First-principles data

GeS2 (germanium disulfide) (space group I-42d, #122), +3% biaxial (001) strain at constant perpendicular cell length
functional: r2SCAN
E_strained − E_unstrained: 5.643 meV atom⁻¹
mean biaxial stress (tension positive): 1.156 GPa

delta-NbNi3, under uniaxial strain of -1% in the [010] direction
functional: PET-OMAD-S (machine-learned potential)
E_strained − E_unstrained: 1.114 meV atom⁻¹
uniaxial stress (+ tensile, − compressive): -2.995 GPa

CuHg2BS4 (space group I-4, #82), under uniaxial strain of +0.75% in the [100] direction
functional: r2SCAN
E_strained − E_unstrained: 0.197 meV atom⁻¹
uniaxial stress (+ tensile, − compressive): 0.441 GPa

AcZn2PN4 (space group I-42m, #121), +2.25% biaxial (100) strain at constant perpendicular cell length
functional: r2SCAN+rVV10
E_strained − E_unstrained: 13.18 meV atom⁻¹
mean biaxial stress (tension positive): 7.137 GPa